Ge(001)-(2×1):H, reaction PH3(g) + H* → PH2* + H2(g) (exchange with a surface group; the two bonds swap partners) at a surface Ge atom, 2.56 nm² cell | r2SCAN+rVV10 (remark: not checked against measurements) | activation energy from the adsorbed state 2.10 eV | transition state energy with respect to the isolated reactants 1.88 eV | reverse barrier from the adsorbed products 2.22 eV | overall activation energy, largest rise from any state to a later one, with desorption included 2.10 eV
clean (110) surface of GaSb, reaction P (adatom) + Sb (top layer) → P (top layer) + Sb (adatom) (an adatom's exchange into the top layer), 1.58 nm² cell | r2SCAN+rVV10 (remark: not checked against measurements; a lower path may exist) | barrier height 0.55 eV | activation energy of the reverse reaction 0.74 eV
dehydrated amorphous SiO<sub>2</sub> with 1.4 free OH groups per nm² and strained, exposed Si atoms, reaction O-H* + B2H6 → O-B2H5* + H2, 1.45 nm² cell | HSE06-D3(BJ)//r2SCAN+rVV10 (remark: r2SCAN+rVV10 missed its lab check on barriers; one patch of a glass that a learned potential made; other bonds change too; the slab has a lower form) | activation barrier from the adsorbed state 1.15 eV | TS energy relative to separated reactants 0.71 eV
otherwise H-terminated Si(110), reaction Si3H8(g) → SiH(SiH3)2* + H* (dissociative adsorption) at two bonded surface atoms (bare Si and bare Si), 1.25 nm² cell | r2SCAN+rVV10 (remark: this method missed its lab check on barriers) | activation energy from the adsorbed state 0.37 eV | transition state energy with respect to the isolated reactants -0.26 eV | activation energy of the reverse reaction 2.32 eV | overall reaction barrier, maximum energy rise from any state to a subsequent state 0.37 eV
clean alpha-Al<sub>2</sub>O<sub>3</sub> (0001), reaction SiMe3Cl → SiMe3* + Cl* (dissociative adsorption), 1.37 nm² cell | r2SCAN+rVV10 (remark: this method missed its lab check on barriers) | activation energy from the adsorbed state 1.28 eV | transition state energy with respect to the isolated reactants 0.16 eV | activation energy of the reverse reaction 1.95 eV
β-Si<sub>3</sub>N<sub>4</sub>(0001) surface with 6.0 NH<sub>2</sub> groups and 6.0 NH groups per nm², etch step (*N)2(*NH)Zr(NH2) + HCl(g) → (*N)2(*NH)ZrCl + NH3(g) (HCl replacing NH2; Zr in place of the reacting Si atom; the site also has a dative bond to *NH), 1.50 nm² cell | HSE06-D3(BJ)//r2SCAN+rVV10 (remark: r2SCAN+rVV10 missed its lab check on barriers; a barrierless path may exist; a higher saddle may lie on the way; the saddle covers only a later part of the step; the saddle may be that of another motion) | activation energy E<sub>a</sub> referenced to the path's starting point 0.35 eV | barrier height relative to the separated reactants -1.68 eV | overall activation energy (maximum energy rise from any state to any later state, desorption included) 0.50 eV
TiN(111), with a full layer of O in the places of the next N, and H on one O in three, reaction O-H* + SiMe3(NMe2) → O-SiMe3* + HNMe2 (first ligand exchange), 0.93 nm² cell | RPBE//r2SCAN+rVV10 (remark: r2SCAN+rVV10 missed its lab check on barriers; a higher saddle may lie on the way; the saddle covers only a later part of the step) | activation barrier from an intermediate 1.86 eV | transition state energy with respect to the isolated reactants 1.97 eV | reverse barrier from the adsorbed products 1.78 eV | overall activation energy, largest rise from any state to a later one, with desorption included 1.97 eV
otherwise H-covered Si(110), reaction Ge2H6(g) → GeH3* + GeH3* (dissociative adsorption) at two bonded surface atoms (bare Ge and bare Ge), 1.25 nm² cell | HSE06-D3(BJ)//r2SCAN+rVV10 (remark: r2SCAN+rVV10 missed its lab check on barriers) | activation energy from the adsorbed state 0.75 eV | transition state energy with respect to the isolated reactants 0.13 eV | overall reaction barrier, maximum energy rise from any state to a subsequent state 0.75 eV
bare Ru(0001), reaction RuO4 → RuO3* + O* at a full inhibitor layer of N,N-dimethylaniline (bound by PhNMe2 → C8H10N* + ½ H2; 1.9 per nm²), 1.57 nm² cell | optB88-vdW//r2SCAN+rVV10 (remark: not checked against measurements; from a constrained structure, not a true saddle; its electronic state is in doubt; other bonds change too; the inhibitors move aside, over an unknown barrier) | activation barrier from the adsorbed state -0.07 eV
bare copper(111), reaction MeSO3H → O3SMe* + H* (by O-H scission; MeSO3H = methanesulfonic acid), 0.88 nm² cell | optB88-vdW//r2SCAN+rVV10 (remark: r2SCAN+rVV10 missed its lab check on barriers) | activation barrier from the adsorbed state 0.48 eV | TS energy relative to separated reactants -0.10 eV
amorphous HfO<sub>2</sub> with 6.7×10¹⁴ OH/cm², reaction [C4H10O3P]H* + Hf(OtBu)4 → [C4H10O3P]Hf(OtBu)3* + tBuOH (Hf(OtBu)4 = tetrakis(tert-butoxo)hafnium) at a full inhibitor layer of butylphosphonic acid (bound by BuPO3H2 + OH* → PC4H10O3* + H2O; 3.3 per nm²), 1.19 nm² cell | rev-vdW-DF2//r2SCAN+rVV10 (remark: not checked against measurements; crowded by its periodic images; one patch of a glass that a learned potential made) | activation barrier from the adsorbed state 1.54 eV
Cu<sub>2</sub>O(100) with a bridging OH density of 5.6 nm⁻², as a model of the native oxide on Cu, reaction O-H* + RuO4 → O-RuO3(OH)*, 1.43 nm² cell | optB88-vdW//r2SCAN+rVV10 (remark: r2SCAN+rVV10 missed its lab check on barriers; a lower path may exist; a structure isn't fully relaxed; an electron probably moves on adsorption; its electronic state is in doubt; the path was followed in a higher electronic state) | activation barrier from the adsorbed state 0.91 eV
adsorbate-free Ta(110), etch step XeF2(g) → F (on 3 Ta) + XeF (on 3 Ta) (XeF2 breaking its Xe-F bond), 1.23 nm² cell | r2SCAN+rVV10 (remark: not checked against measurements; no saddle was found) | energy barrier from the start of the reaction path 0.00 eV
bare GaN(10-10), etch step COF2(g) → COF (on 1 Ga and 1 N) + F (on 1 Ga) (COF2 breaking its C-F bond), 0.99 nm² cell | r2SCAN+rVV10 (remark: not checked against measurements; a barrierless path may exist; the path starts from an adduct; the saddle covers only a later part of the step) | activation energy from the adsorbed state 0.41 eV | barrier height relative to the separated reactants -1.81 eV
H-terminated Si<sub>0.75</sub>Ge<sub>0.25</sub>(001)-(2×1) at the in-plane lattice parameter of Si (−1.0% strain), reaction PH3(g) + H* → PH2* + H2(g) (exchange with a surface group; the two bonds swap partners) at a surface Si atom, 2.36 nm² cell | HSE06-D3(BJ)//r2SCAN+rVV10 (remark: not checked against measurements; one random arrangement of the alloy) | activation energy from the adsorbed state 2.13 eV | transition state energy with respect to the isolated reactants 1.82 eV | reverse barrier from the adsorbed products 2.23 eV | overall activation energy, largest rise from any state to a later one, with desorption included 2.13 eV
clean Si(001)-(2×1) with one subsurface As atom just below the reaction site, reaction AsH3(g) → AsH2* + H* (dissociative adsorption) at the two atoms of one dimer (bare Si and bare Si), 2.36 nm² cell | rev-vdW-DF2//r2SCAN+rVV10 (remark: r2SCAN+rVV10 missed its lab check on barriers) | activation energy from the adsorbed state 0.63 eV | transition state energy with respect to the isolated reactants -0.20 eV | activation energy of the reverse reaction 1.91 eV
pristine rutile TiO<sub>2</sub>(110), ligand transfer O* + NbF5 → O-NbF4* + F*, which hands F to a top Ti atom (originally bonded to 5 O), 1.15 nm² cell | r2SCAN+rVV10 (remark: not checked against measurements; a higher saddle may lie on the way; sensitive to the slab's thickness) | activation energy from the adsorbed state 0.04 eV | TS energy relative to separated reactants -2.04 eV | activation energy of the reverse reaction 0.08 eV | overall activation energy, taken as the largest climb from any state to a later one 0.04 eV
monolayer MoS2, with one top S in 16 missing, etch step NF3(g) → F (on 2 Mo) + NF2 (near the surface, with no covalent bond to it) (NF3 breaking its N-F bond), 1.40 nm² cell | HSE06-D3(BJ)//r2SCAN+rVV10 (remark: not checked against measurements; the path was followed in a higher electronic state) | activation energy from the adsorbed state 0.59 eV | barrier height relative to the separated reactants 0.41 eV | reverse barrier height 2.39 eV | effective barrier (largest energy rise from an earlier to a later state along the pathway) 0.59 eV
H-covered Al<sub>0.25</sub>Ga<sub>0.75</sub>N(0001)-(2×2) surface with N adatoms, reaction Mg(C5H5)2(g) + H* → MgC5H5* + C5H6(g) (exchange with a surface group; the molecule's C atom bonds to the surface group's H atom, and the rest of the molecule stays on the surface) at a surface N adatom, 1.04 nm² cell | rev-vdW-DF2//r2SCAN+rVV10 (remark: not checked against measurements; a higher saddle may lie on the way; one random arrangement of the alloy; the saddle covers only a later part of the step) | energy barrier measured from the start of the path 1.21 eV | transition state energy with respect to the isolated reactants 0.57 eV | reverse barrier from the adsorbed products 0.55 eV | overall activation energy, largest rise from any state to a later one, with desorption included 1.21 eV
bare tungsten(110), reaction Si(nPr)Cl3 → SiC3H7* + Cl* + Cl* + Cl* (Si(nPr)Cl3 = trichloro(propyl)silane), 1.13 nm² cell | optB88-vdW//r2SCAN+rVV10 (remark: r2SCAN+rVV10 missed its lab check on barriers; a higher saddle may lie on the way; an approximate top, which may be no true saddle) | activation barrier from the adsorbed state 0.35 eV | TS energy relative to separated reactants -0.54 eV
disordered RuO2 layer on Ru(0001), with 3.8 OH per nm² (a model of ruthenium's native oxide), reaction MoCl5 → MoCl4* + Cl*, 1.57 nm² cell | RPBE//r2SCAN+rVV10 (remark: r2SCAN+rVV10 missed its lab check on barriers; a lower path may exist; includes a change of the surface's moments; includes a rearrangement of the surface; its electronic state is in doubt; one patch of a glass that a learned potential made; other bonds change too) | activation barrier from the adsorbed state 0.38 eV
strained Ge<sub>0.875</sub>Sn<sub>0.125</sub>(001)-(2×1):H, lattice-matched in plane to Ge (−1.9%), with the reaction site excluded from the H coverage, reaction Ge2H6(g) → GeH3* + GeH3* (dissociative adsorption) at the two atoms of one dimer (bare Ge and bare Ge), 2.56 nm² cell | rev-vdW-DF2//r2SCAN+rVV10 (remark: r2SCAN+rVV10 missed its lab check on barriers; one random arrangement of the alloy) | activation energy from the adsorbed state 0.59 eV | transition state energy with respect to the isolated reactants 0.13 eV | activation energy of the reverse reaction 1.74 eV | overall reaction barrier, maximum energy rise from any state to a subsequent state 0.59 eV
bare Mo(110), reaction WCl4* → WCl3* + Cl* (further dissociation; following WCl5 → WCl4* + Cl*; the grafted W is bonded to four Mo of the surface), 1.12 nm² cell | r2SCAN+rVV10 (remark: not checked against measurements) | barrier height 0.17 eV
hydroxylated wurtzite ZnO(0001), with 5.6 bridging OH per nm², etch step *Zn + *OH + HF(g) → *Zn-F + H2O(g) (HF turning OH into H2O), 1.08 nm² cell | r2SCAN+rVV10 (remark: not checked against measurements; a higher saddle may lie on the way; the polar slab has an unscreened field; the saddle covers only a later part of the step) | energy barrier from the start of the reaction path 0.19 eV | TS energy relative to separated reactants -1.24 eV | overall energy barrier, desorption included (largest energy rise from any state to any later state) 0.98 eV
hydroxylated β-Ga2O3(010), with 5.8 terminal OH and 5.8 bridging OH per nm², reaction O-H* + SnBr4 → O-SnBr3* + HBr (first ligand exchange), 1.37 nm² cell | rev-vdW-DF2//r2SCAN+rVV10 (remark: r2SCAN+rVV10 missed its lab check on barriers; a higher saddle may lie on the way; a lower path may exist) | activation energy from the adsorbed state 1.36 eV | transition state energy with respect to the isolated reactants 0.07 eV | activation energy of the reverse reaction starting from an intermediate 1.15 eV | overall activation energy, largest rise from any state to a later one, with desorption included 1.45 eV
clean bixbyite-type In<sub>2</sub>O<sub>3</sub>(111), etch step HCl(g) → Cl (on 2 In) + H (on 1 O) (HCl splitting its H-Cl bond, starting over In and O), 1.78 nm² cell | r2SCAN+rVV10 (remark: not checked against measurements; no saddle was found) | activation energy E<sub>a</sub> referenced to the path's starting point 0.00 eV
adsorbate-free Ir(111), reaction C5H5* + H* → CpH (ligand's removal by adsorbed hydrogen; following CpH → C5H5* + H*), 1.02 nm² cell | RPBE//r2SCAN+rVV10 (remark: not checked against measurements) | barrier height 0.84 eV | reverse barrier from the adsorbed products 0.40 eV | overall activation energy, largest rise from any state to a later one, with desorption included 0.89 eV
a-Si:H with 10 at.% H (H<sub>12</sub>Si<sub>108</sub> model), reaction Si-H + HF → Si-F + H2 of one molecule with one Si-H bond, at one 1.49 Å bond picked for a low transition state, with the attacked Si bonded to H at 1.49, H at 1.49, Si at 2.30 and Si at 2.30 Å, and the leaving H to Si at 1.49 Å, the 2nd of 2 such | r2SCAN+rVV10 (remark: barely checked against measurements; a learned potential made the glass; other bonds change too; probably about 0.2 eV too low, to judge by coupled cluster on molecules; the highest of 2 saddles) | energy barrier relative to the most stable pre-reaction complex at the bond 1.45 eV
amorphous InGaZnO<sub>4</sub> with 6.9×10¹⁴ OH/cm², reaction HfCl4 → HfCl3* + Cl*, 1.16 nm² cell | ωB97M-V//r2SCAN+rVV10 (remark: r2SCAN+rVV10 missed its lab check on barriers; a lower path may exist; an unconfirmed saddle; includes a rearrangement of the surface; one patch of a glass that a learned potential made; other bonds change too; the adsorbed molecule has a nearly broken bond; the slab has a lower form) | activation barrier from the adsorbed state 1.50 eV
adsorbate-free Ti(0001), etch step CF4(g) → CF3 (on 3 Ti) + F (on 3 Ti) (CF4 breaking its C-F bond), 1.19 nm² cell | rev-vdW-DF2//r2SCAN+rVV10 (remark: not checked against measurements; its electronic state is in doubt; r2SCAN+rVV10's magnetism here may be an artefact) | activation energy from the adsorbed state 0.58 eV | TS energy relative to separated reactants 0.47 eV | activation energy of the reverse reaction 4.01 eV | overall activation energy, taken as the largest climb from any state to a later one 0.58 eV
amorphous MoO3 with 4.1 OH per nm² (a model of molybdenum's native oxide), reaction butanal → C4H7O* + H* (by C-H scission), 1.46 nm² cell | HSE06-D3(BJ)//r2SCAN+rVV10 (remark: r2SCAN+rVV10 missed its lab check on barriers; from a constrained structure, not a true saddle; its electronic state is in doubt; one patch of a glass that a learned potential made) | activation barrier from the adsorbed state 2.16 eV | TS energy relative to separated reactants 1.23 eV
Br-covered Nb(110) (0.8 Br atoms per nm² on the terrace), etch step *NbBr3 + *Br → NbBr4(g) (the Nb is an adatom, and takes Br from the terrace), 1.23 nm² cell | rev-vdW-DF2//r2SCAN+rVV10 (remark: not checked against measurements; the saddle may be that of another motion) | activation energy barrier 0.47 eV | reverse barrier from the adsorbed products 0.20 eV